DFT results

ScRh2Cu (space group P4/mmm, tetragonal) | DFT (r2SCAN) | magnetic moment per atom: 0.15 μ_B/atom
NaMnPaS4 (space group Imma, orthorhombic) | r²SCAN shifted to the HSE06 gap | refractive index in the long-wavelength limit: 2.39 | high-frequency dielectric constant: 5.71 | refractive index n (λ = 589 nm): 2.65 | zero-frequency electronic birefringence Δn(0): 0.191 | optical anisotropy Δn (589 nm): 0.262 | optical absorption edge at 1 μm⁻¹ (direct transitions only): 2.32 eV
Cs5RbCl6 (space group C2/m, monoclinic) | r²SCAN+rVV10 | effective mass of holes in the [10−1] direction: 2.8 m₀ | effective mass of holes in the [101] direction: 12 m₀ | b-axis hole mass mh,b: 15 m₀
Y6RuI10 (space group P-1, triclinic) | r²SCAN+rVV10 | c-axis hole effective mass: 0.77 m₀ | mh* at 24° from [110]: 7.2 m₀ | mh* at 9° from [1−10]: 15 m₀
Pt2O2F3 (space group C2/c, monoclinic) | hybrid DFT (HSE06) | calculated band-gap energy: 0.10 eV
Ba2ScAlTe5 (space group Cmc21, orthorhombic) | r²SCAN+rVV10 | calculated minimum direct band gap with spin-orbit coupling: 1.12 eV
MnSi2O5 (space group C2/c, monoclinic) | r²SCAN+U | elastic constant C44: 67.1 GPa | elastic constant C55: 123 GPa | elastic constant C66: 70.5 GPa | elastic constant C15: 36.6 GPa | elastic constant C25: 13.9 GPa | elastic constant C35: -0.6 GPa
Mg3Pt4Ga4 (space group Immm, orthorhombic) | DFT (r2SCAN) | platinum 5d density of states at the Fermi energy per eV per platinum atom: 0.24 | gallium 4s density of states at the Fermi energy per eV per gallium atom: 0.088 | gallium 4p density of states at the Fermi energy per eV per gallium atom: 0.45
Cr8Rh (space group I4/mmm, tetragonal) | DFT (r2SCAN) | average net Bader charge per Cr atom: 0.15 e | average net Bader charge per Rh atom: -1.22 e
BaTl2Sb (space group P4mm) | r²SCAN+rVV10 | interband part of Im ε(ω) at a photon energy of 0.5 eV: 0.03 | interband part of Im ε(ω) at a photon energy of 0.75 eV: 0.27 | interband part of Im ε(ω) at a photon energy of 1 eV: 2.5 | interband part of Im ε(ω) at a photon energy of 1.25 eV: 10 | interband part of Im ε(ω) at a photon energy of 1.5 eV: 24 | interband part of Im ε(ω) at a photon energy of 2 eV: 20
CaLa2Bi3 (space group Immm, orthorhombic) | r²SCAN+rVV10 | average interband ε₂ between 800 and 2500 nm: 14
KPuSnCl6 (space group P42nm, tetragonal), 119Sn Mössbauer effect | DFT (r2SCAN) | tin isomer shift referenced to SnO2 or CaSnO3: 4.37 mm/s | quadrupole splitting ΔEQ of Sn: 0.14 mm/s | zz component of the Sn electric-field-gradient tensor in its principal axis system: -1.70 ×10²¹ V/m² | EFG asymmetry parameter η at the Sn site: 0.16
K3DyV2O8 (space group P-3m1, trigonal) | r²SCAN shifted to the HSE06 gap (remark: 4f levels left out) | optical absorption edge at 1 μm⁻¹ (direct transitions only): 5.10 eV | calculated absorption onset relative to the band gap: 0.12 eV | optical absorption edge at 10 μm⁻¹ (direct transitions only): 5.39 eV | linear absorption coefficient (direct transitions, 589 nm): 0.00 per μm | ideal solar conversion efficiency of a 0.5 micron thick PV cell without phonon-assisted absorption: 0.0 %
TiW2 (space group Fmmm, orthorhombic) | DFT (r2SCAN) | Drude plasma frequency: 6.01 eV | RMS Fermi velocity: 5.11 ×10⁵ m/s | product of resistivity and mean free path: 7.67 ×10⁻¹⁶ Ω m² | ωp,min: 5.45 eV | ħω_p (max): 6.54 eV | ρλ along the most favorable axis: 6.55 ×10⁻¹⁶ Ω m²
Pd5Cu5B2 (space group F-43m) | DFT (r2SCAN) | n(Pd 4d) per atom summed over filled states: 9.2 | normalized first moment of the occupied Pd 4d projected density of states about EF: -3.57 eV | n(Cu 3d) per atom summed over filled states: 9.8 | normalized first moment of the occupied Cu 3d projected density of states about EF: -2.51 eV | n(B 2p) per atom summed over filled states: 2.4 | normalized first moment of the occupied B 2p projected density of states about EF: -4.85 eV
Sc4InC2S (space group P-6m2) | DFT (r2SCAN) | interband part of Im ε(ω) at a photon energy of 0.5 eV: 5.6 | interband part of Im ε(ω) at a photon energy of 0.75 eV: 8.6 | interband part of Im ε(ω) at a photon energy of 1 eV: 17 | interband part of Im ε(ω) at a photon energy of 1.25 eV: 16 | interband part of Im ε(ω) at a photon energy of 1.5 eV: 11 | interband part of Im ε(ω) at a photon energy of 2 eV: 11